Task: estimate the HSE06 result for EuBF4Cl (space group No. 31).
Answer: computed energy gap 4.8 eV

Task: estimate the r2SCAN+rVV10 result for BeCsBr3 (space group No. 12).
Answer: hole mass along an axis tilted 13° from [10−1] 3.1 m0, hole effective mass along the b axis 4.2 m0 and hole mass along an axis tilted 24° from [101] 6.8 m0

Q: What does r2SCAN give for OsCeGe3 (space group No. 107)?
A: The free-carrier plasma frequency is 2.86 eV, the √⟨v_F²⟩ is 3.30 ×10⁵ m/s, the product of electrical resistivity ρ and carrier mean free path λ is 22.9 ×10⁻¹⁶ Ω m², the smallest principal plasma frequency is 2.49 eV, the maximum plasma frequency is 3.48 eV and the resistivity–mean free path product along the best axis is 18.0 ×10⁻¹⁶ Ω m².

Task: estimate the r2SCAN+rVV10 result for NpHTeI (space group R3m).
Answer: local magnetic moment on Np 2.99 μ_B, local magnetic moment on Te -0.36 μ_B and local magnetic moment on I -0.05 μ_B

Task: estimate the r2SCAN result for Al4As2O9 (space group No. 55).
Answer: average electron effective mass 0.81 m0

Q: What does r2SCAN shifted to the HSE06 gap give for RhKF6 (space group No. 148)?
A: The refractive index for 589 nm light polarised normal to the c axis is 2.94 and the refractive index at 589 nm for light polarized along c is 2.73.

Q: What does r2SCAN give for Ir4CoLa2As3 (space group No. 115)?
A: The local magnetic moment on Co is 2.12 μ_B.

Q: What does r2SCAN+U give for SnNiLi2O4 (space group No. 119)?
A: The modulus of the Ni atomic spin moment with SO coupling is 1.67 μ_B.